formula	system	functional	remark	result
F on O's site in amorphous Ga-Zn oxide (Ga:Zn = 1:5)	at an O site originally bonded to Ga at 1.81 Å, Zn at 1.86 Å, Zn at 1.92 Å	HSE06 (relaxed in HSE06)	a learned potential made the glass; not checked against measurements; one site in one model	Fermi level, counted upwards from the conduction band minimum, at which the ion takes two electrons and parts into a neutral O vacancy and a distant ion (charge +1) 0.08 eV
amorphous Al2O3 bearing 7.2 OH groups per square nanometer	C atom (bonded to 3 H and O; C-O 1.47 Å; one of 2 alike) of intact adsorbed SiPh(OMe)3, coverage 0.45 per nm²	r2SCAN ΔSCF on r2SCAN+rVV10 geometries	its lab check passed, but had no case like this; one small patch, and a learned potential made the glass; the surface is metastable, as it has a lower form	core-level C 1s binding energy (from the vacuum level of the adsorbate-free surface, calibrated to one measured line) 292.10 eV
amorphous gallium zinc oxide with an atomic Ga:Zn ratio of 5:1	O atom (bonded to 3 Ga; 3.80 Å from the defect) at an O vacancy (charge +2; the missing O was bonded to 2 Ga and 1 Zn; nearest metals Ga at 2.1 Å, Ga at 2.5 Å, Zn at 2.6 Å, Ga at 2.9 Å and Ga at 3.3 Å)	LAK on r2SCAN geometries	such values missed their lab check; a learned potential made the glass; includes a lasting rearrangement of the glass	quadrupole coupling C_Q of ¹⁷O 4.90 MHz
the aqueous reaction H2O + H16GeSi9 (SMILES [SiH2]1[SiH]2[SiH2][SiH]3[SiH2][SiH]1[SiH2][GeH]([SiH2]2)[SiH2]3) → H18GeOSi9 (SMILES O[SiH2][SiH]1[SiH2][SiH]2[SiH2][GeH2][SiH2][SiH]([SiH2]1)[SiH2]2)	undissociated molecules at 1 mol/L in pure water, no explicit solvent	ωB97M-V/SMD//B3LYP-D4	checked against only a few measurements	Gibbs energy of reaction at 25 °C -14.4 kJ/mol; electronic energy of reaction -37.8 kJ/mol